Computed values

* bare (110) face of RuAl, W atom (bonded to 5 Cl, and to Al of the surface) of intact adsorbed WCl5, coverage 1.00 × 10¹⁴ cm⁻²: r2SCAN ΔSCF on r2SCAN+rVV10 geometries (remark: not checked against measurements; at best metastable, as a reacted form is lower; about the mean of a spin-split line; less sure for a transition metal in a compound) initial-state W 4f7/2 CLS vs W bonded to 6 F in WF$_{6}$(g), after adding Φ of the adsorbate-free surface -4.53 eV
* gaseous PS, name: phosphorus monosulfide: B2GP-PLYP-D3(BJ)//ωB97X-D3(BJ) (remark: not checked against measurements) VIE 7.91 eV, adiabatic ionization energy 7.89 eV, E(neutral) − E(anion) with both at the neutral equilibrium geometry 1.31 eV, adiabatic electron affinity (EA_a) 1.51 eV, VDE of the anion 1.67 eV